Computed values

wurtzite Al₀.₆₇Sc₀.₃₃N(0001) film sandwiched between two Mo(110) electrodes under short-circuit boundary conditions, 8 cation planes thick, ordered alloy with zigzag chains of the rarer cation, bcc Mo strained to fit the film, abrupt single-domain model, with 1/3 N added for each outermost cation at its top interface, polarized toward the top interface by r2SCAN+rVV10 (remark: not checked against measurements; includes any change in the interface's reconstruction) => energy change on adding nitrogen to the stoichiometric interface from N₂ at 0 K, no correction applied -2.19 eV per N added